Computed values

NbPtSi2 [P4/nmm]; DFT-PBEsol; E_form -0.6 eV atom⁻¹
Ti6Au4InPb [I4/mmm]; DFT-HSE06 (remark: doubtful: the cells may be in different spin or electronic states, so their differences needn't come from the stated change); E_form -0.2 eV atom⁻¹
RhSn2 [Fm-3m]; r2SCAN+rVV10; E_form -0.5 eV atom⁻¹
ordered Ga0.8Al0.2As [I-4]; DFT (LDA); E_form -0.3 eV atom⁻¹
NbIrCoAl [F-43m]; TPSS (remark: doubtful: it includes the strain energy of another functional's geometry); E_form -0.6 eV atom⁻¹
YIn2ScO6 [P1]; DFT-r2SCAN; E_form -2.8 eV atom⁻¹
HfTiSi [Fmmm]; DFT-PBEsol; E_form -0.7 eV atom⁻¹
ordered Ba2Zn0.5Cd0.5As2 [Cm]; PET-OMat-S (machine-learned potential) (remark: doubtful: this method may have relaxed the cell to another structure than the given one); E_form -0.9 eV atom⁻¹
InGaSe2 [Cm]; PET-OMAD-S+D3(BJ) (machine-learned potential) (remark: doubtful: it relaxed to a cell whose proportions differ from the given one's by over 8%); E_form -0.5 eV atom⁻¹
MgHg5Se4Te2 [P31m]; SevenNet-l3i5 (machine-learned potential); E_form -0.3 eV atom⁻¹
ordered Cd0.5Hg0.5Se0.75Te0.25 [R3m]; PBEsol+D3; E_form -0.3 eV atom⁻¹
Ir2CuAl [P4/mmm]; DFT-r2SCAN; E_form -0.4 eV atom⁻¹
K2AcScSe4 [P2/m]; r2SCAN+SOC; E_form -1.9 eV atom⁻¹
InVO4 [Cmcm]; DFT-HSE06; E_form -2.1 eV atom⁻¹
ScAl2CNO [R-3m]; AM05 (remark: doubtful: it includes the strain energy of another functional's geometry); E_form -1.6 eV atom⁻¹
KNaC2N2 [Pmc21]; DFT-PBEsol; E_form -0.1 eV atom⁻¹
BaIn2Te4 [I422]; rev-vdW-DF2 (remark: doubtful: it includes the strain energy of another functional's geometry); E_form -0.7 eV atom⁻¹
NbV2Al3 [C2/m]; PET-OMAD-S (machine-learned potential); E_form -0.2 eV atom⁻¹
InGa2As3 [C222]; DFT-HSE06 (remark: doubtful: it includes the strain energy of another functional's geometry); E_form -0.4 eV atom⁻¹
La2OTeS [Ima2]; DFT-PBEsol; E_form -2.4 eV atom⁻¹
Mg2BiSbO6 [R-3]; r2SCAN+D3(BJ); E_form -2.1 eV atom⁻¹
CaTl2SnSe4 [I-42m]; DFT-r2SCAN; E_form -0.9 eV atom⁻¹
AgNi2Ga [P4/mmm]; DFT (LDA); E_form -0.2 eV atom⁻¹
Ti3Cu3SiGe2 [P-62m]; DFT-r2SCAN; E_form -0.5 eV atom⁻¹